Calculated properties

Q: What does r2SCAN+rVV10 with HSE06 band edges give for the ZrSiTe–monolayer PtTe2 interface (remark: this method failed a lab check: a barrier's change between two contacts, against spectra)?
A: The electron barrier is 0.943 eV and the hole barrier is -0.292 eV.

Q: What does r2SCAN with HSE06 band edges give for a film of ScSi on BAs (110) (remark: this method failed a lab check: a barrier's change between two contacts on one III–V crystal; this method failed a lab check: a barrier's change between two nitrides or other such compounds on Si or Ge)?
A: The electron barrier is 1.49 eV and the hole barrier is 0.266 eV.

Q: What does r2SCAN+rVV10 with HSE06 band edges give for the Pnma TiSi (001)/P4/nmm BiOF (001) contact (remark: this method failed a lab check: a barrier's change between two metals on one substrate)?
A: The electron barrier is 0.262 eV and the hole barrier is 3.94 eV.

Q: What does r2SCAN+rVV10 with HSE06 band edges give for the Fm-3m TiN (100)/Fm-3m LiF (100) contact (remark: this method failed a lab check: a barrier's change between two metals on one substrate)?
A: The electron barrier is 4.74 eV and the hole barrier is 7.11 eV.